First-principles data

Within WC, the (001) surface of scheelite-type CaMoO4 (I41/a) (11.3 Å film) is found to have a CBM depth below vacuum of 4.04 eV.

Within HSE, a two-dimensional crystal of vanadium oxytrifluoride is found to have a CBM depth below vacuum of 5.58 eV.

Within LDA, the (110) surface of Rb2HgO2 (I4/mmm) (8.7 Å film) is found to have a CBM depth below vacuum of 2.19 eV.

Within sX-LDA, the (11-20) surface of Ga3AlP3Sb (R3m) (7.9 Å film) is found to have a CBM depth below vacuum of 4.21 eV.

Within HSEsol, a (010)-oriented lithium aluminum selenide surface (#33) (12.4 Å thick layer) is found to have a CBM depth below vacuum of 2.99 eV.

Within LAK, the (11-20) facet of sodium indium selenide (NaInSe2) (#166) (9.9 Å thick layer) is found to have a CBM depth below vacuum of 3.56 eV.

Within HSE, the (11-20) facet of sodium cadmium arsenide (NaCd4As3) (#166) (8.9 Å thick layer) is found to have a CBM depth below vacuum of 4.13 eV.

Within N12-SX, the (100) surface of CsAlH2 (Cmcm) (14.8 Å film) is found to have a CBM depth below vacuum of 1.73 eV.

The (11-20) facet of lead cadmium tin sulfide (PbCdSnS3) (#156) (6.0 Å thick layer) was studied in PBEsol+D3, where its CBM depth below vacuum equals 4.25 eV.

The (101) surface of SrB2C2 (I4/mcm) (8.9 Å film) was studied in GGA-PBEsol, where its CBM depth below vacuum equals 3.31 eV.

The (010) facet of magnesium mercury sulfide (MgHgS2) (#8) (9.4 Å thick layer) was studied in HISS (remark: doubtful: the cell's symmetry or starting geometry may have kept it from a lower structure), where its CBM depth below vacuum equals 3.90 eV.

The (001) surface of Y2Te3 (Fddd) (6.4 Å film) was studied in HSE, where its CBM depth below vacuum equals 3.37 eV.